DFT results

monolayer GaS on a polar monolayer of α-In2Se3, 2×2 on √3×√3 cells, rotated by 30°, the polar layer strained to fit, the polar layer's dipole away from GaS, which lies on its sixfold side; rev-vdW-DF2 with spin-orbit coupling (remark: not checked against measurements); CBM offset ΔE_CBM of GaS referenced to the polar layer 1.805 eV; GaS CB edge vs. vacuum below the polar layer -2.950 eV
bixbyite In2O3 (Ia-3), Cd dopant on an In site (Cd_In), ground-state structure at each charge state q; r²SCAN (remark: not checked against measurements); relaxation volume in charge state 0 2.5 Å³
trisilylamine adsorbed on fluorinated α-Al2O3(0001), with 15.3 bridging F per nm², coverage 0.73 per nm², intact; r2SCAN+rVV10; net Bader charge of the adsorbate 0.04 e; change in vacuum level on adsorption 0.08 eV
interstitial H near the interface of HfO2/SiO2 on Si(001), 0.2 Å into the amorphous SiO2 from interface 1, the upper (001) face of Si against SiO2, bonded to 2 Si at charge +1, bonded to 1 Si at charge -1; TASK (remark: one site in one model; a metastable level in HSE06; its depth differs with its charge; the same calculation in HSE06 missed its lab check); thermodynamic charge-state transition energy (+1/0) from the top of the silicon valence band 0.78 eV